Computed values

Compound & Symmetry & System & Method & Result \\
\hline
Pb4SeTe3 & R-3m & +3% uniaxial strain along [11-20] & DFT-PBE & energy relative to the unstrained structure 4.318 meV per atom; uniaxial stress (tension positive) 1.373 GPa \\
W2Ti2Si3Ge & Pmm2 & -1% biaxial strain in the (010) plane & SCAN & density of states within about 0.2 eV of the Fermi energy 0.336 states/eV per atom \\